When the band of the torsion of OH bonded to Si (the higher in wavenumber of 2 such; one mode per cell) at the reacting site after the step O-H* + MoO2Cl2 → O-MoO2Cl* + HCl on Si(111) with a full monolayer of OH groups in on-top sites (cell covering 1.2 square nanometres) is calculated with DFT (PBEsol) (remark: an idealized termination; the product may have lower forms), the harmonic frequency is 571 cm⁻¹. When the band of the Zr-O stretch of OH bonded to Hf and Zr (mixed with the bend of OH bonded to Hf and Zr; one mode per cell) at the reacting site after the step O-H* + ZrCl4 → O-ZrCl3* + HCl on hydroxylated monoclinic HfO2(-111) slab carrying 2.3 bridging and 2.3 terminal OH groups per square nanometer (cell covering 1.3 square nanometres) is calculated with rev-vdW-DF2 (remark: such values missed their lab check in r2SCAN+rVV10; the product may have lower forms; less sure, as it couples to atoms that were held), the harmonic frequency is 584 cm⁻¹.